[r2SCAN+U] AlMnTlF6 [No. 149]: electron density-of-states effective mass = 1.5 m_e, conduction band effective density of states N_c at 300 K = 4.4e+19 per cm³, separation between the lowest conduction band and the next one of the same spin = 1.20 eV, spin splitting between the conduction band edges = 0.05 eV, m_h = 12 m_e, hole DOS mass m_dh = 8.1 m_e
[r2SCAN] PuSc2Ba3O9 [No. 164]: electron density-of-states effective mass = 18 m_e, conduction band effective density of states N_c at 300 K = 1.9e+21 per cm³, separation between the lowest conduction band and the next one of the same spin = 0.00 eV, spin splitting between the conduction band edges = 0.60 eV, m_h = 3.1 m_e, hole DOS mass m_dh = 2.0 m_e
[r2SCAN+rVV10] Tl2GdP2S7 [C2/m]: electron density-of-states effective mass = 1.4 m_e, conduction band effective density of states N_c at 300 K = 4.1e+19 per cm³, separation between the lowest conduction band and the next one of the same spin = 0.10 eV, spin splitting between the conduction band edges = 0.04 eV, m_h = 1.3 m_e, hole DOS mass m_dh = 1.8 m_e
[r2SCAN] Ca2Pb (dicalcium plumbide) [No. 62]: electron density-of-states effective mass = 0.49 m_e, conduction band effective density of states N_c at 300 K = 8.5e+18 per cm³, CB1–CB2 separation = 0.00 eV, m_h = 0.25 m_e, hole DOS mass m_dh = 0.48 m_e, VB effective density of states at 300 K = 8.5e+18 per cm³
[r2SCAN+U] TaZr2MnO8 [No. 12]: electron density-of-states effective mass = 2.0 m_e, conduction band effective density of states N_c at 300 K = 7.2e+19 per cm³, separation between the lowest conduction band and the next one of the same spin = 2.13 eV, spin splitting between the conduction band edges = 1.69 eV, m_h = 2.8 m_e, hole DOS mass m_dh = 3.2 m_e
[r2SCAN] K3CaP2O8 [No. 12]: electron density-of-states effective mass = 2.1 m_e, conduction band effective density of states N_c at 300 K = 7.9e+19 per cm³, m_h = 6.4 m_e, hole DOS mass m_dh = 8.8 m_e, VB effective density of states at 300 K = 6.6e+20 per cm³, E(VB) − E(VB−1) in the spin channel of the valence-band maximum = 0.00 eV
[r2SCAN] HfMgN2 [No. 166]: electron density-of-states effective mass = 0.98 m_e, conduction band effective density of states N_c at 300 K = 2.4e+19 per cm³, CB1–CB2 separation = 4.67 eV, m_h = 0.80 m_e, hole DOS mass m_dh = 1.7 m_e, VB effective density of states at 300 K = 5.4e+19 per cm³
[r2SCAN] ZnSb2O6 (zinc antimonate) [No. 162]: electron density-of-states effective mass = 0.26 m_e, conduction band effective density of states N_c at 300 K = 3.3e+18 per cm³, CB1–CB2 separation = 3.97 eV, m_h = 3.4 m_e, hole DOS mass m_dh = 11 m_e, VB effective density of states at 300 K = 9e+20 per cm³
[r2SCAN] Cs6ZnF8 [R-3]: electron density-of-states effective mass = 0.50 m_e, conduction band effective density of states N_c at 300 K = 8.9e+18 per cm³, CB1–CB2 separation = 1.08 eV, hole DOS mass m_dh = 38 m_e, VB effective density of states at 300 K = 6e+21 per cm³, splitting of the top two valence bands = 0.00 eV
[r2SCAN] Zr2LaLiN4 [No. 63]: electron density-of-states effective mass = 0.45 m_e, conduction band effective density of states N_c at 300 K = 7.6e+18 per cm³, CB1–CB2 separation = 0.65 eV, m_h = 1.1 m_e, hole DOS mass m_dh = 1.9 m_e, VB effective density of states at 300 K = 6.8e+19 per cm³
[r2SCAN] HgNaFrF6 [No. 149]: electron density-of-states effective mass = 16 m_e, conduction band effective density of states N_c at 300 K = 1.6e+21 per cm³, separation between the lowest conduction band and the next one of the same spin = 0.00 eV, m_h = 45 m_e, hole DOS mass m_dh = 20 m_e, VB effective density of states at 300 K = 2.2e+21 per cm³
[r2SCAN+rVV10] Cs3PdO2 [Pnnm]: electron density-of-states effective mass = 6.9 m_e, conduction band effective density of states N_c at 300 K = 4.6e+20 per cm³, separation between the lowest conduction band and the next one of the same spin = 0.00 eV, m_h = 6.5 m_e, hole DOS mass m_dh = 8.4 m_e, VB effective density of states at 300 K = 6.1e+20 per cm³
[r2SCAN] AlLiB14 [No. 74]: electron density-of-states effective mass = 0.75 m_e, conduction band effective density of states N_c at 300 K = 1.6e+19 per cm³, CB1–CB2 separation = 1.58 eV, m_h = 0.82 m_e, hole DOS mass m_dh = 0.83 m_e, VB effective density of states at 300 K = 1.9e+19 per cm³
[r2SCAN+U] SrHfVO5 [C2/c]: electron density-of-states effective mass = 1.2 m_e, conduction band effective density of states N_c at 300 K = 3.5e+19 per cm³, separation between the lowest conduction band and the next one of the same spin = 0.15 eV, spin splitting between the conduction band edges = 0.76 eV, m_h = 3.8 m_e, hole DOS mass m_dh = 2.9 m_e
[r2SCAN] ZrHgTlF7 [No. 63]: electron density-of-states effective mass = 0.82 m_e, conduction band effective density of states N_c at 300 K = 1.8e+19 per cm³, CB1–CB2 separation = 0.11 eV, m_h = 5.6 m_e, hole DOS mass m_dh = 8.2 m_e, VB effective density of states at 300 K = 5.9e+20 per cm³
[r2SCAN+rVV10] TiMgRb2S4 [No. 82]: electron density-of-states effective mass = 2.4 m_e, conduction band effective density of states N_c at 300 K = 9.1e+19 per cm³, CB1–CB2 separation = 0.08 eV, m_h = 6.4 m_e, hole DOS mass m_dh = 15 m_e, VB effective density of states at 300 K = 1.4e+21 per cm³
[r2SCAN+rVV10] MgC2S2O6F6 [R-3]: electron density-of-states effective mass = 1.2 m_e, conduction band effective density of states N_c at 300 K = 3.2e+19 per cm³, CB1–CB2 separation = 0.20 eV, m_h = 13 m_e, hole DOS mass m_dh = 25 m_e, VB effective density of states at 300 K = 3.2e+21 per cm³
[r2SCAN] CuPr4LiO8 [No. 65]: electron density-of-states effective mass = 5.6 m_e, conduction band effective density of states N_c at 300 K = 3.3e+20 per cm³, CB1–CB2 separation = 3.57 eV, m_h = 2.1 m_e, hole DOS mass m_dh = 4.7 m_e, VB effective density of states at 300 K = 2.5e+20 per cm³
[r2SCAN+rVV10] C30H37NO6 [No. 1]: electron density-of-states effective mass = 12 m_e, conduction band effective density of states N_c at 300 K = 1e+21 per cm³, CB1–CB2 separation = 0.05 eV, hole DOS mass m_dh = 23 m_e, VB effective density of states at 300 K = 2.7e+21 per cm³, splitting of the top two valence bands = 0.84 eV
[r2SCAN] BaZnAm2O5 [I4/mcm]: electron density-of-states effective mass = 1.9 m_e, conduction band effective density of states N_c at 300 K = 6.8e+19 per cm³, separation between the lowest conduction band and the next one of the same spin = 0.01 eV, spin splitting between the conduction band edges = 2.40 eV, m_h = 2.2 m_e, hole DOS mass m_dh = 2.2 m_e
[r2SCAN+rVV10] CH4O7P2Pu [No. 2]: electron density-of-states effective mass = 22 m_e, conduction band effective density of states N_c at 300 K = 2.5e+21 per cm³, separation between the lowest conduction band and the next one of the same spin = 0.00 eV, spin splitting between the conduction band edges = 0.92 eV, m_h = 17 m_e, hole DOS mass m_dh = 8.5 m_e
[r2SCAN] PuFrSbO6 [No. 12]: electron density-of-states effective mass = 0.91 m_e, conduction band effective density of states N_c at 300 K = 2.2e+19 per cm³, separation between the lowest conduction band and the next one of the same spin = 0.19 eV, spin splitting between the conduction band edges = 0.72 eV, m_h = 8.8 m_e, hole DOS mass m_dh = 3.9 m_e
[r2SCAN] ScRa2O3F [No. 107]: electron density-of-states effective mass = 0.71 m_e, conduction band effective density of states N_c at 300 K = 1.5e+19 per cm³, CB1–CB2 separation = 0.38 eV, m_h = 3.1 m_e, hole DOS mass m_dh = 6.4 m_e, VB effective density of states at 300 K = 4.1e+20 per cm³
[r2SCAN] Nb2NiOsSn2 [I-42d]: electron density-of-states effective mass = 1.3 m_e, conduction band effective density of states N_c at 300 K = 3.8e+19 per cm³, CB1–CB2 separation = 0.00 eV, m_h = 0.47 m_e, hole DOS mass m_dh = 0.44 m_e, VB effective density of states at 300 K = 7.3e+18 per cm³
[r2SCAN+U] NiAu2GaO6 [C2/c]: electron density-of-states effective mass = 3.6 m_e, conduction band effective density of states N_c at 300 K = 1.7e+20 per cm³, separation between the lowest conduction band and the next one of the same spin = 0.00 eV, m_h = 2.8 m_e, hole DOS mass m_dh = 5.5 m_e, VB effective density of states at 300 K = 3.2e+20 per cm³
[r2SCAN+U+rVV10] K2AgVCl6 [C2/m]: electron density-of-states effective mass = 7.3 m_e, conduction band effective density of states N_c at 300 K = 5e+20 per cm³, separation between the lowest conduction band and the next one of the same spin = 1.24 eV, m_h = 14 m_e, hole DOS mass m_dh = 16 m_e, VB effective density of states at 300 K = 1.7e+21 per cm³
[r2SCAN] OsCrSrO6 [No. 149]: electron density-of-states effective mass = 2.9 m_e, conduction band effective density of states N_c at 300 K = 1.2e+20 per cm³, separation between the lowest conduction band and the next one of the same spin = 0.00 eV, m_h = 1.2 m_e, hole DOS mass m_dh = 3.2 m_e, VB effective density of states at 300 K = 1.5e+20 per cm³
[r2SCAN] CdCu2SiTeSe3 [No. 8]: electron density-of-states effective mass = 0.11 m_e, conduction band effective density of states N_c at 300 K = 9.5e+17 per cm³, CB1–CB2 separation = 1.10 eV, m_h = 0.71 m_e, hole DOS mass m_dh = 1.4 m_e, VB effective density of states at 300 K = 4e+19 per cm³
[r2SCAN+rVV10] OsCuBr6 [No. 12]: electron density-of-states effective mass = 9.5 m_e, conduction band effective density of states N_c at 300 K = 7.4e+20 per cm³, separation between the lowest conduction band and the next one of the same spin = 0.00 eV, m_h = 3.3 m_e, hole DOS mass m_dh = 6.5 m_e, VB effective density of states at 300 K = 4.2e+20 per cm³
[r2SCAN+rVV10] UCu2Rb2Se4 [No. 12]: electron density-of-states effective mass = 6.4 m_e, conduction band effective density of states N_c at 300 K = 4e+20 per cm³, separation between the lowest conduction band and the next one of the same spin = 0.19 eV, m_h = 1.7 m_e, hole DOS mass m_dh = 4.8 m_e, VB effective density of states at 300 K = 2.7e+20 per cm³
[r2SCAN] Ca5Si2As6 [Pbam]: electron density-of-states effective mass = 0.19 m_e, conduction band effective density of states N_c at 300 K = 2.1e+18 per cm³, CB1–CB2 separation = 0.38 eV, m_h = 0.48 m_e, hole DOS mass m_dh = 2.0 m_e, VB effective density of states at 300 K = 7.1e+19 per cm³
[r2SCAN] NiCu2GeS4 [No. 5]: electron density-of-states effective mass = 3.3 m_e, conduction band effective density of states N_c at 300 K = 1.5e+20 per cm³, separation between the lowest conduction band and the next one of the same spin = 0.01 eV, m_h = 1.6 m_e, hole DOS mass m_dh = 2.0 m_e, VB effective density of states at 300 K = 7.1e+19 per cm³